Crystal; Symmetry; System; Functional; Remark; Result
LaYO3; P3m1; -; PBEsol; -; "lattice constant a 3.782 Å; lattice constant c 5.918 Å"
ordered LuAl0.5Ga0.5O3; Cm; -; MACE-MPA-0 (machine-learned potential); -; formation energy -3.10 eV per atom
Al3SbAs2; Imm2; S replacing Sb, site fraction 1/5; PBEsol; -; "lattice constant a 4.090 Å; lattice constant b 12.34 Å; lattice constant c 5.768 Å; mean distance from the doped site to its 4 nearest neighbours 2.468 Å; change in volume per atom -2.569 %"
BaSrRu2O6; Amm2; neutral O interstitial, 30-atom cell; LDA; -; density of states within about 0.4 eV of the Fermi level 0.562 states/eV per atom
(111) Sn3Y surface; Pm-3m; 10.6 Å thick layer; r2SCAN; doubtful; density of states within about 0.2 eV of the Fermi level 0.553 states/eV per atom
GeSi2N4; I-42d; neutral Si-on-Ge antisite, 28-atom cell; PBE; -; "calculated widest gap near the Fermi level 3.376 eV; calculated gap between filled and empty levels 3.376 eV"
AlTlBr4; C2/m; -; rev-vdW-DF2; -; "lattice constant a 12.24 Å; lattice constant b 3.806 Å; lattice constant c 8.222 Å; density 5.128 g/cm³; mean distance to the nearest neighbour 2.638 Å; β of the conventional cell 111.4 °"
L12 TaCo3; Pm-3m; -; LDA; -; calculated band gap 0.00 eV
ordered Ta0.25Nb0.75; Fm-3m; -; optB88-vdW; -; "density of states within about 0.4 eV of the Fermi level 1.375 states/eV per atom; energy of mixing from Nb and Ta in the Im-3m structure 1.035 meV/atom"
(11-20) SrRbCO3F surface; P-6m2; 7.9 Å thick layer; PBEsol; -; electron affinity 1.69 eV
MoSiC2; P-4m2; -; PBEsol; -; density of states within about 0.4 eV of the Fermi level 0.652 states/eV per atom
GeBi2Se2Te2; R3m; -; rev-vdW-DF2; -; formation energy -0.27 eV per atom